Task: estimate the r2SCAN+rVV10 result for a gain peak (mostly the scissor of CH2 bonded to C and O) in the infrared difference spectrum (after less before, reacting groups only, field normal to the surface, 20 cm-1 line width) of the step O-HfCl3* + glycol → O-HfCl2(OCH2CH2OH)* + HCl (earlier: HfCl4 binds at O-H and loses Cl as HCl) on α-cristobalite SiO2(101) with 4.9 single silanols per nm² (1.6 nm² cell) (remark: not checked against measurements; the product may have lower forms).
Answer: gain in integrated IR intensity per cell, taken as that of one line of matching height 6.8 km/mol

Task: estimate the r2SCAN+rVV10 result for a gain peak (mostly the N-H stretch of NH bonded to two Mo and N) in the infrared difference spectrum (after less before, reacting groups only, field normal to the surface, 20 cm-1 line width) of the step N2H4 → NHNH2* + H* (N2H4 dissociates at a bond to H) on bare Mo(110) (1.1 nm² cell) (remark: not checked against measurements; the product may have lower forms).
Answer: gain in integrated IR intensity per cell, taken as that of one line of matching height 2.2 km/mol

Task: estimate the r2SCAN+rVV10 result for a gain peak (mostly the symmetric P-H stretch of PH2 bonded to Si) in the infrared difference spectrum (after less before, reacting groups only, field normal to the surface, 20 cm-1 line width) of the step PH3(g) → PH2* + H* (at an adatom and the nearest rest atom (bare Si and bare Si)) on clean Si(111)-2×2 with adatoms (1.5 nm² per periodic cell) (remark: not checked against measurements; the product may have lower forms).
Answer: gain in integrated IR intensity per cell, taken as that of one line of matching height 3.9 km/mol